Relaxed structures from a DFT study of interstitial H near the interface of Hf0.5Zr0.5O2/SiO2 on Si(001)

They can include metastable forms and reference structures, such as a clean host or a free molecule. Learned potentials proposed many of the starting structures, and made any amorphous part.

A periodic cell (H5Hf17O130Si122Zr16, charge -1), relaxed in r2SCAN:
290
Lattice="10.8885 0 0 0 10.8885 0 1.0861 -0.355 38.0228" pbc="T T T"
O 2.859 2.755 0.165
O 8.32 8.139 0.215
Si 4.042 3.878 0.28
Si 9.47 9.288 0.259
Si 1.6 1.752 0.421
Si 2.017 7.069 0.372
Si 4.114 9.415 0.419
Si 7.209 6.987 0.491
Si 7.52 1.817 0.566
Si 9.193 3.599 0.601
Si 0.251 8.166 1.537
Si 2.836 0.076 1.617
Si 5.683 2.804 1.648
Si 8.496 0.042 1.714
Si 3.04 5.485 1.72
Si 5.642 8.214 1.739
Si 8.318 5.404 1.795
Si 0.108 2.785 1.856
Si 4.28 1.404 2.975
Si 9.792 6.817 2.995
Si 1.535 9.552 2.995
Si 7.041 9.596 3.042
Si 1.568 4.182 3.068
Si 4.349 6.828 3.128
Si 9.789 1.318 3.196
Si 6.933 4.126 3.156
Si 5.634 0.049 4.381
Si 8.352 2.729 4.44
Si 2.933 2.763 4.375
Si 0.219 5.513 4.439
Si 2.916 8.212 4.385
Si 8.409 8.189 4.366
Si 0.262 -0.03 4.492
Si 5.651 5.49 4.532
Si 1.609 1.396 5.787
Si 6.982 1.387 5.781
Si 4.253 4.106 5.801
Si 9.735 4.116 5.774
Si 1.569 6.87 5.782
Si 7.061 6.861 5.803
Si 9.737 9.522 5.794
Si 4.287 9.568 5.762
Si 8.362 0.022 7.112
Si 0.214 2.751 7.13
Si 5.635 2.753 7.138
Si 2.911 5.497 7.134
Si 5.661 8.214 7.136
Si 2.951 0.042 7.16
Si 8.393 5.473 7.164
Si 0.205 8.184 7.164
Si 4.312 1.404 8.526
Si 9.714 1.386 8.477
Si 1.559 4.141 8.489
Si 6.995 4.108 8.499
Si 4.291 6.836 8.494
Si 9.741 6.834 8.539
Si 1.568 9.554 8.502
Si 7.025 9.573 8.502
Si 11.052 0.005 9.833
Si 2.95 2.811 9.836
Si 5.688 0.045 9.871
Si 8.341 2.731 9.853
Si 5.643 5.472 9.865
Si 11.096 5.468 9.884
Si 2.946 8.205 9.862
Si 8.362 8.205 9.878
Si 1.558 1.408 11.076
Si 9.677 4.112 11.193
Si 1.578 6.845 11.224
Si 6.98 6.849 11.225
Si 4.348 9.558 11.209
Si 7.018 1.38 11.288
Si 4.307 4.133 11.275
Si 9.698 9.563 11.271
Si 2.962 0.115 12.408
Si 11.05 2.684 12.431
Si 2.956 5.541 12.616
Si 8.335 5.498 12.569
Si 11.1 8.199 12.583
Si 8.317 -0.017 12.703
Si 5.665 2.752 12.655
Si 5.668 8.201 12.652
Si 1.513 4.069 13.714
Si 1.66 9.634 13.746
Si 4.268 1.342 13.943
Si 9.771 1.356 13.923
Si 9.72 6.847 13.942
Si 7 4.158 14.004
Si 4.238 6.938 14.077
Si 6.991 9.505 14.173
Si 2.602 2.544 15.073
Si 10.925 5.214 15.082
Si 0.535 0.205 15.16
Si 8.704 3.009 15.166
Si 3.263 8.809 15.238
Si 5.836 5.765 15.332
Si 5.084 10.432 15.254
Si 8.223 7.863 15.484
O 1.551 1.406 15.603
O 9.822 4.115 15.661
O 7.038 6.781 15.764
H 0.818 5.842 16.169
O 3.015 3.378 16.398
O 8.103 2.242 16.465
O 11.152 10.253 16.541
H 5.359 -0.023 16.653
O 5.134 5.354 16.735
O 2.47 8.706 16.696
O 8.883 8.101 16.969
Si 1.236 9.386 17.539
Si 7.837 2.692 18.002
Si 2.539 3.414 17.952
O 6.423 3.487 17.991
O 9.989 5.915 18.019
O 1.026 4.027 18.058
Si 5.29 4.627 18.169
Si 9.761 7.508 18.22
O 11.207 8.233 18.194
O 2.57 1.913 18.51
O 9.196 3.466 18.461
O 3.785 4.211 18.643
Si 10.457 4.492 18.67
O 1.856 10.304 18.703
O 7.538 1.383 18.858
O 5.905 5.586 19.309
Si 1.993 0.81 19.528
O 9.01 7.769 19.647
O 6.674 10.041 19.946
O 11.402 1.343 19.968
Si 7.528 0.52 20.219
O 10.686 4.675 20.244
O 9.114 0.231 20.51
O 2.943 0.637 20.804
Si 6.376 5.223 20.83
O 7.828 4.563 21.026
Si 10.353 1.026 21.147
Si 9.225 8.01 21.249
Hf 6.007 8.831 21.34
O 6.995 1.284 21.514
O 5.303 4.171 21.475
O 6.39 6.697 21.515
O 10.425 8.947 21.584
O 3.304 5.778 21.674
O 4.151 8.249 21.804
Zr 9.667 4.439 21.884
O 9.945 2.367 22.042
O 9.341 6.597 22.094
O 7.893 8.603 22.062
O 2.847 3.185 22.15
Si 3.905 4.386 22.231
O 1.578 7.658 22.181
O 11.099 0.263 22.369
Si 3.066 7.205 22.377
O 5.479 10.285 22.603
Hf 3.151 1.076 22.727
Zr 0.76 9.214 23.149
O 11.281 4.798 23.179
O 2.658 9.988 23.228
H 7.315 2.825 23.367
Zr 7.595 6.739 23.379
Hf 6.712 0.956 23.468
O 4.806 1.907 23.619
O 1.65 1.817 23.751
O 6.397 5.16 23.825
O 3.828 4.621 23.887
O 8.821 4.892 23.976
O 8.597 0.827 24.141
Hf 10.484 1.391 24.058
O 3.386 7.236 24.053
O 5.902 7.721 24.098
Hf 1.843 3.813 24.189
Zr 4.448 9.298 24.199
O 11.518 7.81 24.724
Zr 10.451 6.018 24.775
O 8.781 7.476 24.841
O 11.026 10.544 24.862
Zr 7.354 3.772 25.049
Hf 5.002 6.027 25.017
O 6.14 10.274 24.981
O 3.642 0.296 25.18
O 10.99 3.029 25.287
O 6.64 1.824 25.517
O 1.398 5.456 25.511
Zr 4.534 2.193 25.7
O 2.701 3.026 25.941
O 5.518 4.11 25.975
Hf 2.151 7.313 26.095
O 3.733 8.739 26.109
O 6.737 6.306 26.356
O 8.801 9.686 26.485
Zr 7.103 -0.149 26.63
O 3.758 6.062 26.577
O 9.813 6 26.671
Hf 8.363 7.596 26.845
Hf 10.653 10.423 26.865
O 7.967 3.76 26.997
O 1.341 9.096 27.004
Zr 3.114 10.477 27.018
O 1.533 0.796 27.062
O 9.944 1.435 27.09
Hf 0.959 2.731 27.189
O 4.717 0.992 27.401
O 6.658 8.937 27.605
Zr 6.528 4.965 27.965
O 1.856 6.815 28.123
O 10.002 7.91 28.146
O 7.298 1.141 28.214
O 10.413 3.916 28.252
Hf 8.884 2.519 28.418
O 2.261 3.759 28.4
O 4.92 3.744 28.559
Zr 3.397 5.473 28.569
O 8.063 6.184 28.632
Hf 10 5.86 28.827
O 5.223 6.503 28.894
O 2.834 9.646 29.017
O 10.651 10.32 28.96
Zr 0.866 8.495 29.096
Zr 5.615 1.885 29.222
Hf 5.827 8.426 29.401
O 0.897 1.888 29.484
O 7.308 3.46 29.479
O 5.434 10.522 29.728
O 3.734 1.506 29.962
O 11.093 6.914 30.247
O 9.238 1.862 30.339
Hf 2.364 2.96 30.281
O 7.405 8.236 30.442
O 2.913 5.107 30.466
Hf 3.648 10.375 30.627
Zr 10.887 0.493 30.676
O 9.571 4.661 30.821
O 4.512 8.515 31.007
O 0.913 9.358 31.015
O 5.854 2.498 31.326
Zr 7.931 3.23 31.465
O 1.989 0.855 31.706
O 1.07 3.688 31.753
Si 10.593 4.506 32.049
Si 7.722 8.425 32.011
O 3.513 3.365 32.162
O 7.104 4.951 32.157
Hf 11.171 7.857 32.233
O 2.422 7.219 32.337
O 9.181 7.87 32.299
O 9.89 0.13 32.415
O 7.47 9.971 32.401
Si 4.849 2.595 32.598
Zr 2.532 5.18 32.554
O 11.232 5.813 32.744
O 7.8 1.721 32.758
O 6.531 7.605 32.849
O 3.236 9.836 32.81
Si 8.408 0.259 33.029
O 4.288 1.118 33.012
O 4.761 5.951 33.05
Hf 4.097 7.958 33.012
Si 2.773 0.473 33.093
O 9.784 3.593 33.165
Si 6.408 5.955 33.175
O 5.451 3.327 33.936
O 11.221 8.729 34.028
O 1.948 0.781 34.418
O 2.454 5.224 34.53
O 7.216 5.845 34.596
O 8.248 0.065 34.656
Si 9.999 3.445 34.812
O 3.451 7.644 34.904
O 11.523 2.891 35.173
O 9.289 7.472 35.35
O 8.81 2.515 35.363
O 3.496 2.558 35.438
O 9.657 4.915 35.388
Si 1.97 1.965 35.529
Si 5.122 2.819 35.458
Si 2.478 6.493 35.528
Si 10.783 8.154 35.453
O 6.207 1.597 35.636
Si 8.51 6.068 35.557
Si 7.817 1.257 35.651
O 11.861 7.017 35.856
O 5.445 3.834 36.704
O 10.814 9.251 36.692
O 1.875 1.284 37.004
O 2.908 5.915 36.997
O 7.881 6.012 37.062
O 8.162 0.797 37.158
H 5.849 9.633 37.233
H 10.778 3.672 37.304
O 4.112 7.929 37.977

A periodic cell (H5Hf17O130Si122Zr16, charge -1), relaxed in r2SCAN:
290
Lattice="10.8885 0 0 0 10.8885 0 1.0861 -0.355 38.0228" pbc="T T T"
O 2.859 2.739 0.158
O 8.319 8.123 0.206
Si 4.04 3.864 0.282
Si 9.468 9.274 0.251
Si 1.598 1.737 0.416
Si 2.013 7.053 0.37
Si 4.111 9.396 0.417
Si 7.208 6.972 0.489
Si 7.518 1.803 0.56
Si 9.19 3.584 0.599
Si 0.248 8.153 1.535
Si 2.833 0.059 1.614
Si 5.682 2.788 1.647
Si 8.493 0.026 1.708
Si 3.036 5.47 1.72
Si 5.64 8.199 1.738
Si 8.316 5.389 1.794
Si 0.106 2.77 1.852
Si 4.278 1.387 2.974
Si 9.79 6.803 2.994
Si 1.533 9.537 2.995
Si 7.04 9.581 3.041
Si 1.565 4.166 3.068
Si 4.347 6.812 3.128
Si 9.787 1.302 3.192
Si 6.932 4.11 3.156
Si 5.634 0.034 4.381
Si 2.932 2.747 4.375
Si 8.352 2.713 4.44
Si 0.218 5.497 4.439
Si 2.914 8.197 4.386
Si 8.407 8.174 4.366
Si 5.649 5.474 4.533
Si 0.26 10.843 4.492
Si 1.608 1.38 5.788
Si 6.982 1.371 5.783
Si 4.253 4.09 5.803
Si 9.735 4.1 5.775
Si 7.06 6.845 5.804
Si 1.569 6.853 5.784
Si 9.735 9.507 5.796
Si 4.287 9.552 5.764
Si 8.361 0.005 7.117
Si 0.214 2.736 7.133
Si 5.636 2.738 7.141
Si 2.91 5.48 7.138
Si 5.661 8.199 7.139
Si 2.951 0.027 7.162
Si 8.393 5.458 7.165
Si 0.204 8.167 7.166
Si 4.312 1.389 8.529
Si 9.715 1.37 8.48
Si 1.56 4.124 8.496
Si 6.997 4.093 8.502
Si 4.292 6.819 8.497
Si 9.741 6.816 8.543
Si 1.568 9.537 8.502
Si 7.024 9.556 8.509
Si 11.053 -0.012 9.835
Si 2.951 2.794 9.845
Si 5.688 0.032 9.876
Si 8.345 2.717 9.858
Si 5.645 5.456 9.868
Si 11.095 5.452 9.892
Si 2.946 8.189 9.864
Si 8.362 8.185 9.886
Si 1.558 1.388 11.082
Si 9.68 4.095 11.205
Si 1.581 6.829 11.229
Si 6.98 6.827 11.235
Si 4.345 9.544 11.21
Si 7.02 1.369 11.293
Si 4.312 4.118 11.283
Si 9.701 9.545 11.274
Si 2.959 0.094 12.418
Si 11.057 2.664 12.441
Si 2.963 5.529 12.622
Si 8.333 5.474 12.586
Si 11.103 8.182 12.591
Si 8.32 -0.031 12.701
Si 5.671 2.74 12.667
Si 5.665 8.188 12.65
Si 1.526 4.051 13.719
Si 1.657 9.616 13.764
Si 4.271 1.326 13.946
Si 9.772 1.335 13.93
Si 9.721 6.83 13.948
Si 7.003 4.136 14.037
Si 4.239 6.933 14.084
Si 6.988 9.494 14.164
Si 2.615 2.529 15.086
Si 10.933 5.194 15.076
Si 0.536 0.194 15.175
Si 8.711 2.973 15.195
Si 5.84 5.768 15.341
Si 3.261 8.801 15.261
Si 5.088 10.419 15.259
Si 8.225 7.867 15.477
O 1.552 1.399 15.599
O 9.84 4.086 15.653
O 7.048 6.778 15.774
H 0.853 5.822 16.143
O 3.036 3.321 16.433
O 8.138 2.184 16.5
O 11.171 10.274 16.574
H 5.374 -0.032 16.654
O 5.114 5.389 16.742
O 2.474 8.713 16.724
O 8.885 8.159 16.951
Si 1.254 9.414 17.579
O 6.373 3.447 17.898
O 10.022 5.971 17.908
Si 7.82 2.71 18.009
Si 2.528 3.393 17.979
O 1.006 4.001 18.023
Si 5.274 4.606 18.148
Si 9.761 7.543 18.194
O 11.198 8.282 18.231
O 9.127 3.606 18.384
O 2.59 1.927 18.617
O 3.764 4.236 18.645
Si 10.446 4.551 18.598
O 1.902 10.317 18.738
O 7.532 1.474 18.973
O 5.949 5.512 19.302
Si 1.988 0.804 19.616
O 8.973 7.735 19.617
O 11.414 1.316 20.034
O 6.633 10.116 20.024
O 10.698 4.826 20.155
Si 7.518 0.585 20.326
H 9.418 2.53 20.503
O 9.055 0.243 20.694
Si 6.344 5.184 20.844
O 2.925 0.609 20.911
Si 10.224 1.344 21.149
O 7.789 4.562 21.167
Si 9.21 7.994 21.217
Hf 5.998 8.813 21.335
O 5.236 4.15 21.463
O 6.318 6.671 21.507
O 10.406 8.942 21.515
O 6.938 1.325 21.641
O 3.244 5.771 21.713
Zr 9.738 4.409 21.791
O 4.146 8.246 21.949
O 7.863 8.56 22.042
O 9.345 6.587 22.075
O 2.796 3.158 22.22
Si 3.854 4.368 22.244
O 1.55 7.727 22.184
O 10.864 0.334 22.425
O 10.434 2.582 22.387
Si 3.001 7.198 22.421
O 5.421 10.275 22.607
Hf 3.139 1.048 22.83
Zr 11.541 9.305 23.109
O 11.351 4.935 23.16
Zr 7.598 6.604 23.319
O 2.587 9.986 23.311
Hf 6.572 0.874 23.545
O 4.88 1.962 23.621
O 1.654 1.759 23.904
O 3.826 4.587 23.903
O 6.46 4.99 23.854
O 8.41 1.912 24.034
O 8.875 4.853 23.951
Hf 10.461 1.497 24.125
O 3.337 7.194 24.095
O 5.881 7.594 24.079
Hf 1.8 3.821 24.188
Zr 4.439 9.191 24.155
Zr 10.459 6.049 24.725
O 11.495 7.842 24.7
O 8.717 7.446 24.804
O 10.703 10.51 24.838
O 6.268 10.145 24.905
Zr 7.538 3.603 25.042
Hf 5.037 5.924 25.016
O 3.75 0.313 25.132
O 11.005 3.136 25.328
O 1.398 5.48 25.521
O 6.569 1.681 25.576
Zr 4.531 2.23 25.772
O 2.705 3.051 25.981
O 5.607 4.033 25.987
Hf 2.147 7.314 26.042
O 3.72 8.754 26.082
O 6.71 6.28 26.366
O 3.783 6.042 26.57
O 9.793 6.011 26.648
O 8.623 9.732 26.572
Hf 8.316 7.568 26.802
Zr 6.826 10.634 26.776
O 1.464 0.78 26.936
Hf 10.534 10.386 26.854
O 9.93 1.443 27.042
O 8.013 3.734 26.957
O 1.293 9.107 26.952
Zr 3.039 10.466 26.956
Hf 0.957 2.729 27.196
O 4.715 0.895 27.417
O 6.505 8.8 27.619
Zr 6.507 4.918 27.926
O 1.881 6.849 28.111
O 9.98 7.945 28.088
O 7.296 1.118 28.232
O 10.399 3.907 28.258
Hf 8.892 2.479 28.421
O 2.244 3.764 28.414
O 4.908 3.651 28.501
Zr 3.364 5.473 28.547
O 8.044 6.162 28.601
Hf 9.976 5.861 28.777
O 5.223 6.398 28.926
O 2.795 9.683 28.96
O 10.621 10.334 28.957
Zr 0.843 8.503 29.058
Zr 5.617 1.866 29.248
O 0.919 1.862 29.448
Hf 5.787 8.324 29.449
O 7.31 3.445 29.456
O 5.422 10.461 29.733
O 3.739 1.488 29.974
O 11.059 6.928 30.205
O 9.255 1.86 30.335
Hf 2.367 2.949 30.283
O 2.924 5.091 30.464
O 7.395 8.195 30.452
Hf 3.62 10.348 30.594
Zr 10.895 0.487 30.67
O 9.552 4.654 30.813
O 4.432 8.458 30.982
O 0.931 9.353 30.989
O 5.846 2.512 31.326
Zr 7.928 3.242 31.456
O 1.989 0.854 31.7
O 1.056 3.674 31.732
Si 10.582 4.497 32.031
Si 7.717 8.414 32.015
O 3.5 3.353 32.171
O 7.092 4.953 32.153
Hf 11.167 7.854 32.211
O 2.402 7.212 32.346
O 9.177 7.863 32.302
O 9.889 0.114 32.401
O 7.467 9.965 32.384
Zr 2.519 5.172 32.544
Si 4.846 2.597 32.604
O 7.803 1.717 32.73
O 11.227 5.807 32.712
O 3.245 9.836 32.795
O 6.517 7.606 32.855
Si 8.405 0.254 33.013
O 4.296 1.118 33.02
O 4.749 5.949 33.049
Hf 4.074 7.95 33.024
Si 2.783 0.474 33.084
O 9.78 3.589 33.156
Si 6.395 5.952 33.177
O 5.45 3.331 33.938
O 11.216 8.711 34.013
O 1.953 0.775 34.407
O 2.441 5.212 34.521
O 8.24 0.065 34.639
O 7.207 5.838 34.594
Si 9.996 3.438 34.804
O 3.43 7.632 34.905
O 11.519 2.881 35.163
O 8.805 2.509 35.35
O 9.276 7.466 35.339
O 3.493 2.556 35.433
O 9.653 4.909 35.377
Si 10.772 8.143 35.441
Si 1.968 1.957 35.523
Si 5.119 2.816 35.459
Si 2.46 6.475 35.526
Si 7.813 1.252 35.643
O 6.204 1.592 35.629
Si 8.503 6.059 35.553
O 11.842 6.999 35.846
O 5.443 3.827 36.706
O 10.81 9.238 36.682
O 1.874 1.273 36.996
O 2.892 5.901 36.994
O 8.162 0.789 37.147
O 7.879 5.998 37.059
H 5.846 9.615 37.231
H 10.771 3.658 37.299
O 4.112 7.909 37.971

A periodic cell (H5Hf17O130Si122Zr16, charge +1), relaxed in r2SCAN:
290
Lattice="10.8885 0 0 0 10.8885 0 1.0861 -0.355 38.0228" pbc="T T T"
O 2.854 2.744 0.197
O 8.321 8.126 0.25
Si 9.47 9.273 0.24
Si 4.036 3.865 0.269
Si 2.013 7.043 0.346
Si 1.591 1.738 0.401
Si 4.115 9.396 0.397
Si 7.52 1.804 0.538
Si 7.212 6.966 0.481
Si 9.196 3.588 0.582
Si 0.252 8.146 1.542
Si 2.835 0.057 1.611
Si 8.488 0.028 1.712
Si 5.684 2.784 1.652
Si 3.031 5.467 1.728
Si 5.638 8.198 1.737
Si 8.321 5.381 1.801
Si 0.099 2.768 1.856
Si 4.276 1.382 2.964
Si 9.792 6.797 2.986
Si 1.534 9.535 2.986
Si 7.039 9.576 3.031
Si 1.563 4.159 3.06
Si 4.343 6.813 3.119
Si 9.781 1.301 3.19
Si 6.93 4.106 3.153
Si 5.632 0.03 4.384
Si 2.93 2.738 4.381
Si 0.213 5.488 4.445
Si 2.911 8.195 4.392
Si 8.405 8.167 4.37
Si 8.348 2.71 4.452
Si 5.642 5.468 4.533
Si 0.256 10.836 4.491
Si 1.601 1.371 5.784
Si 6.978 1.363 5.782
Si 4.25 4.084 5.798
Si 9.731 4.094 5.777
Si 1.567 6.846 5.779
Si 7.054 6.837 5.798
Si 4.285 9.547 5.759
Si 9.735 9.499 5.79
Si 8.359 -0.006 7.123
Si 0.209 2.725 7.142
Si 5.631 2.73 7.149
Si 2.906 5.47 7.144
Si 5.656 8.189 7.145
Si 2.945 0.016 7.168
Si 8.384 5.449 7.172
Si 11.088 8.159 7.171
Si 4.304 1.38 8.525
Si 9.707 1.361 8.482
Si 1.554 4.114 8.494
Si 6.992 4.082 8.504
Si 4.29 6.807 8.496
Si 9.734 6.809 8.537
Si 1.563 9.527 8.503
Si 7.021 9.543 8.505
Si 11.045 -0.024 9.846
Si 5.685 0.023 9.876
Si 8.337 2.704 9.874
Si 2.943 2.783 9.852
Si 5.638 5.442 9.882
Si 11.085 5.44 9.894
Si 2.94 8.175 9.871
Si 8.355 8.171 9.893
Si 1.548 1.381 11.083
Si 9.672 4.088 11.208
Si 1.571 6.812 11.223
Si 6.98 6.81 11.239
Si 4.349 9.53 11.197
Si 7.007 1.355 11.299
Si 4.304 4.097 11.287
Si 9.689 9.533 11.275
Si 2.962 0.086 12.412
Si 11.047 2.658 12.463
Si 2.942 5.502 12.626
Si 8.324 5.451 12.617
Si 11.089 8.161 12.593
Si 8.306 -0.046 12.714
Si 5.66 2.722 12.69
Si 5.668 8.179 12.651
Si 1.513 4.036 13.746
Si 1.658 9.599 13.723
Si 9.755 1.326 13.931
Si 4.258 1.302 13.956
Si 9.72 6.811 13.959
Si 4.229 6.916 14.044
Si 6.992 4.108 14.064
Si 6.98 9.479 14.175
Si 2.595 2.5 15.12
Si 10.926 5.181 15.122
Si 0.524 0.163 15.152
Si 3.247 8.763 15.229
Si 8.704 2.948 15.254
Si 5.811 5.761 15.348
Si 5.073 10.395 15.274
Si 8.222 7.845 15.498
O 1.533 1.359 15.614
O 9.83 4.071 15.68
O 7.036 6.759 15.74
H 0.836 5.815 16.189
O 3.038 3.301 16.445
O 11.118 10.162 16.482
O 8.163 2.172 16.571
H 5.355 -0.063 16.67
O 5.049 5.447 16.738
O 2.428 8.607 16.653
O 8.864 8.101 16.972
Si 1.217 9.329 17.502
O 6.479 3.63 17.829
Si 2.567 3.39 18.009
O 9.979 5.907 17.954
Si 7.825 2.754 18.067
O 1.044 4 18.055
Si 5.295 4.689 18.155
Si 9.741 7.491 18.225
O 11.189 8.213 18.204
O 9.213 3.485 18.516
O 2.634 1.916 18.628
O 1.889 10.308 18.568
O 3.813 4.225 18.651
Si 10.483 4.517 18.663
O 7.338 1.6 19.049
O 5.936 5.629 19.293
Si 1.932 0.752 19.498
O 8.977 7.746 19.639
O 11.321 1.289 19.805
O 6.574 10.14 20.019
O 10.752 4.82 20.206
Si 7.471 0.588 20.306
O 9.065 0.256 20.368
Si 6.415 5.29 20.817
O 2.644 0.43 20.882
Si 10.302 1.048 21.026
O 7.867 4.634 21.034
Si 9.236 8.059 21.232
H 4.633 1.618 21.352
Hf 6.006 8.888 21.417
O 5.345 4.243 21.462
O 6.418 6.764 21.501
O 10.473 8.978 21.469
O 7.156 1.225 21.74
O 3.309 5.82 21.681
O 9.993 2.457 21.835
Zr 9.745 4.516 21.843
O 4.155 8.293 21.873
O 9.373 6.664 22.104
O 7.921 8.678 22.062
O 2.897 3.215 22.156
Si 3.944 4.428 22.211
O 1.576 7.708 22.192
O 10.918 0.301 22.328
Si 3.055 7.235 22.405
Hf 3.294 1.098 22.626
O 5.35 10.386 22.656
Zr 0.737 9.289 23.11
O 11.337 4.816 23.154
O 2.618 10.018 23.328
Zr 7.627 6.72 23.376
Hf 6.609 0.917 23.628
O 1.634 1.851 23.652
O 4.955 2.033 23.749
O 6.504 5.085 23.849
Hf 10.489 1.587 23.933
O 3.879 4.655 23.868
O 8.452 2.043 24.045
O 8.899 4.923 23.952
O 5.901 7.689 24.05
O 3.379 7.258 24.081
Hf 1.905 3.823 24.164
Zr 4.423 9.288 24.221
O 11.515 7.885 24.701
O 10.693 -0.195 24.786
Zr 10.486 6.065 24.759
O 8.772 7.515 24.839
O 6.317 10.187 24.934
Hf 5.066 5.987 25.006
Zr 7.557 3.667 25.062
O 3.787 0.312 25.201
O 11.046 3.096 25.274
O 1.433 5.506 25.481
O 6.652 1.708 25.651
Zr 4.585 2.248 25.832
O 2.732 3.041 25.926
O 5.632 4.08 25.966
Hf 2.173 7.341 26.054
O 3.748 8.759 26.135
O 6.738 6.323 26.352
O 9.83 6.027 26.648
O 3.796 6.054 26.555
O 8.681 9.777 26.595
Zr 6.879 -0.216 26.82
Hf 8.342 7.617 26.838
Hf 10.581 10.484 26.822
O 1.298 9.144 26.942
O 1.512 0.817 26.955
O 8.038 3.78 26.977
Zr 3.072 10.485 27.003
O 9.979 1.508 27.119
Hf 0.955 2.754 27.164
O 4.776 0.888 27.458
O 6.57 8.814 27.64
Zr 6.52 4.949 27.92
O 1.89 6.867 28.098
O 9.984 7.932 28.126
O 7.345 1.14 28.284
O 10.437 3.947 28.265
O 2.279 3.753 28.386
Hf 8.916 2.537 28.461
O 4.934 3.639 28.453
Zr 3.367 5.48 28.532
O 8.053 6.185 28.599
Hf 9.986 5.882 28.808
O 5.224 6.408 28.916
O 10.637 10.353 28.933
O 2.801 9.684 28.988
Zr 0.843 8.531 29.055
Zr 5.645 1.886 29.26
O 0.92 1.879 29.464
O 7.311 3.483 29.479
Hf 5.808 8.328 29.456
O 5.445 10.454 29.742
O 3.76 1.496 29.981
O 11.089 6.939 30.22
Hf 2.376 2.952 30.271
O 9.265 1.896 30.37
O 2.933 5.095 30.448
O 7.404 8.179 30.474
Hf 3.649 10.357 30.606
Zr 10.899 0.497 30.666
O 9.555 4.681 30.816
O 4.454 8.46 30.997
O 0.909 9.371 30.99
O 5.857 2.524 31.339
Zr 7.932 3.256 31.476
O 1.997 0.861 31.702
O 1.065 3.694 31.723
Si 10.592 4.512 32.029
Si 7.723 8.422 32.033
O 3.503 3.365 32.17
O 7.105 4.97 32.172
Hf 11.169 7.863 32.204
O 2.408 7.226 32.347
O 9.182 7.872 32.331
O 9.896 0.128 32.406
O 7.471 9.977 32.383
Zr 2.523 5.186 32.525
Si 4.845 2.608 32.605
O 11.232 5.817 32.722
O 7.804 1.73 32.76
O 3.256 9.846 32.802
O 6.521 7.622 32.882
Si 8.412 0.263 33.011
O 4.297 1.134 33.038
Hf 4.083 7.96 33.023
Si 2.786 0.481 33.083
O 4.752 5.957 33.053
O 9.789 3.597 33.155
Si 6.397 5.967 33.186
O 5.448 3.345 33.941
O 11.235 8.712 34.022
O 1.955 0.78 34.411
O 2.438 5.207 34.514
O 8.249 0.062 34.642
O 7.202 5.845 34.612
Si 10.001 3.443 34.796
O 3.437 7.633 34.917
O 11.521 2.889 35.176
O 8.817 2.514 35.366
Si 5.121 2.819 35.449
O 9.658 4.91 35.385
O 9.284 7.469 35.365
Si 10.785 8.138 35.436
Si 1.969 1.965 35.513
O 3.497 2.558 35.46
Si 8.51 6.06 35.547
Si 2.463 6.471 35.51
Si 7.818 1.256 35.627
O 6.209 1.602 35.638
O 11.853 7.001 35.873
O 5.441 3.827 36.711
O 10.812 9.237 36.688
O 1.867 1.28 36.997
O 2.898 5.885 36.986
O 8.156 0.786 37.143
O 7.89 5.991 37.065
H 5.847 9.611 37.211
H 10.797 3.682 37.298
O 4.112 7.904 37.984
